Computed values

crystal & system & theory & remark & activation barrier relative to the adsorbed reactant [eV] \\
\hline
the reaction Al(C2H5)3* → Al(C2H5)2* + C2H5* on Al/Sc-terminated Al3Sc(111) precovered with 6.9 Br per nm² & 1.16 nm² cell & RPBE//rev-vdW-DF2 & the reactant is unbound in this method, so this means little & 1.13 \\